DFT results

Q: What does PBE0-D3(BJ)//ωB97X-D3(BJ) give for the gas-phase dissociation SiF3(OMe) → SiF3 + OCH3 (remark: not checked against measurements)?
A: The 0 K bond dissociation energy is 5.08 eV.

Q: What does PBE0-D3(BJ)//ωB97X-D3(BJ) give for the gas-phase dissociation SnCl3(OtBu) → SnCl3 + OtBu (remark: not checked against measurements)?
A: The 0 K bond dissociation energy is 2.99 eV.

Q: What does r2SCAN-D4//ωB97X-D3(BJ) give for the gas-phase dissociation SiH(CF3) → Si(CF3) + H (remark: not checked against measurements)?
A: The 0 K bond dissociation energy is 3.12 eV.

Q: What does PBE0-D3(BJ)//ωB97X-D3(BJ) give for the removal of CO from gaseous Ir(CO)(NO) to leave Ir(NO) (remark: not checked against measurements)?
A: The 0 K bond dissociation energy is 2.75 eV.

Task: estimate the ωB97M-V//ωB97X-D3(BJ) result for the gas-phase dissociation ZnH(NEtMe) → ZnH + NEtMe (remark: not checked against measurements).
Answer: 0 K bond dissociation energy 2.98 eV

Q: What does B2GP-PLYP-D3(BJ)//ωB97X-D3(BJ) give for the SiH$_{2}$Cl + F channel of gas-phase SiH$_{2}$FCl dissociation (remark: not checked against measurements)?
A: The 0 K bond dissociation energy is 6.54 eV.

Task: estimate the B2GP-PLYP-D3(BJ)//ωB97X-D3(BJ) result for the gas-phase dissociation InEtCl2 → InCl2 + C2H5 (remark: not checked against measurements).
Answer: 0 K bond dissociation energy 2.45 eV

Q: What does PBE0-D3(BJ)//ωB97X-D3(BJ) give for the gas-phase dissociation RuH2Cl2 → RuHCl2 + H (remark: not checked against measurements)?
A: The 0 K bond dissociation energy is 2.35 eV.

Q: What does B2GP-PLYP-D3(BJ)//ωB97X-D3(BJ) give for the removal of NH$_{3}$ from gaseous GeCl$_{2}$(NH$_{3}$) to leave GeCl$_{2}$ (remark: not checked against measurements)?
A: The 0 K bond dissociation energy is 0.85 eV.

Task: estimate the PBE0-D3(BJ)//ωB97X-D3(BJ) result for the gas-phase dissociation Si(NMe2)2(NEtMe) → Si(NMe2)(NEtMe) + NMe2 (remark: not checked against measurements).
Answer: 0 K bond dissociation energy 2.02 eV

Task: estimate the ωB97M-V//ωB97X-D3(BJ) result for the gas-phase dissociation LuF → Lu + F (remark: not checked against measurements; includes a large, rough spin-orbit shift; an atom's spin-orbit lowering may be too small).
Answer: 0 K bond dissociation energy 7.33 eV

Task: estimate the CCSD(T)//ωB97X-D3(BJ) result for the gas-phase dissociation Si(vinyl)4 → Si(vinyl)3 + C2H3 (remark: not checked against measurements).
Answer: 0 K bond dissociation energy 4.13 eV

Task: estimate the ωB97M-V//ωB97X-D3(BJ) result for the gas-phase dissociation GaH2(NHMe) → GaH2 + NHMe (remark: not checked against measurements).
Answer: 0 K bond dissociation energy 3.65 eV

Q: What does PBE0-D3(BJ)//ωB97X-D3(BJ) give for the RuH(PF$_{3}$)$_{3}$ + H channel of gas-phase RuH$_{2}$(PF$_{3}$)$_{3}$ dissociation (remark: not checked against measurements)?
A: The 0 K bond dissociation energy is 3.00 eV.

Q: What does PBE0-D3(BJ)//ωB97X-D3(BJ) give for the gas-phase dissociation HfCpH2 → HfH2 + Cp (remark: not checked against measurements)?
A: The 0 K bond dissociation energy is 4.76 eV.

Q: What does CCSD(T)//ωB97X-D3(BJ) give for the gas-phase dissociation GeMe → Ge + CH3 (remark: not checked against measurements; an atom's spin-orbit lowering may be too small)?
A: The 0 K bond dissociation energy is 2.56 eV.

Q: What does ωB97M-V//ωB97X-D3(BJ) give for the WCl$_{4}$(NCO) + Cl channel of gas-phase WCl$_{5}$(NCO) dissociation (remark: not checked against measurements; far from the other functionals)?
A: The 0 K bond dissociation energy is 1.96 eV.

Task: estimate the PBE0-D3(BJ)//ωB97X-D3(BJ) result for the gas-phase dissociation MoHF4 → MoF4 + H (remark: not checked against measurements).
Answer: 0 K bond dissociation energy 1.66 eV

Task: estimate the PBE0-D3(BJ)//ωB97X-D3(BJ) result for the gas-phase dissociation SbPhCl2 → SbPhCl + Cl (remark: not checked against measurements).
Answer: 0 K bond dissociation energy 3.36 eV

Task: estimate the B2GP-PLYP-D3(BJ)//ωB97X-D3(BJ) result for the IrF$_{4}$ + F channel of gas-phase IrF$_{5}$ dissociation (remark: not checked against measurements; includes a large, rough spin-orbit shift).
Answer: 0 K bond dissociation energy 1.92 eV

Q: What does CCSD(T)//ωB97X-D3(BJ) give for the gas-phase dissociation StBu → (CH3)2CS + CH3 (parent molecule: tert-butanethiyl radical) (remark: not checked against measurements)?
A: The 0 K bond dissociation energy is 1.35 eV.

Task: estimate the ωB97M-V//ωB97X-D3(BJ) result for the gas-phase dissociation MgH(OMe) → MgH + OCH3 (remark: not checked against measurements).
Answer: 0 K bond dissociation energy 4.16 eV

Q: What does CCSD(T)//ωB97X-D3(BJ) give for the TaCl$_{3}$ + H channel of gas-phase TaHCl$_{3}$ dissociation (remark: not checked against measurements; a ground state's spin is unsure)?
A: The 0 K bond dissociation energy is 2.79 eV.

Task: estimate the ωB97M-V//ωB97X-D3(BJ) result for the gas-phase dissociation tBu-amd → CH3CNC(CH3)3 + NtBu (parent molecule: the neutral radical of the N,N'-di-tert-butylacetamidinato ligand) (remark: not checked against measurements).
Answer: 0 K bond dissociation energy 3.15 eV

Q: What does ωB97M-V//ωB97X-D3(BJ) give for the gas-phase dissociation LaCl2(NMe2) → LaCl(NMe2) + Cl (remark: not checked against measurements)?
A: The 0 K bond dissociation energy is 5.45 eV.

Q: What does B2GP-PLYP-D3(BJ)//ωB97X-D3(BJ) give for the gas-phase dissociation InCl(OH)2 → In(OH)2 + Cl (remark: not checked against measurements)?
A: The 0 K bond dissociation energy is 3.71 eV.

Q: What does r2SCAN-D4//ωB97X-D3(BJ) give for the gas-phase dissociation CH2=CF → CF + CH2 (parent molecule: 1-fluorovinyl radical) (remark: not checked against measurements)?
A: The 0 K bond dissociation energy is 5.35 eV.

Q: What does CCSD(T)//ωB97X-D3(BJ) give for the gas-phase dissociation GeMe2F2 → GeMe2F + F (remark: not checked against measurements)?
A: The 0 K bond dissociation energy is 5.82 eV.

Q: What does PBE0-D3(BJ)//ωB97X-D3(BJ) give for NS → N + S (gas phase) (remark: not checked against measurements)?
A: The 0 K bond dissociation energy is 4.81 eV.

Q: What does ωB97M-V//ωB97X-D3(BJ) give for the PF$_{2}$ + H channel of gas-phase PHF$_{2}$ dissociation (remark: not checked against measurements)?
A: The 0 K bond dissociation energy is 3.15 eV.

Q: What does r2SCAN-D4//ωB97X-D3(BJ) give for the gas-phase dissociation InEtCl → InEt + Cl (remark: not checked against measurements)?
A: The 0 K bond dissociation energy is 3.14 eV.

Task: estimate the r2SCAN-D4//ωB97X-D3(BJ) result for the gas-phase dissociation AlMe(NMe2) → AlMe + NMe2 (remark: not checked against measurements).
Answer: 0 K bond dissociation energy 2.50 eV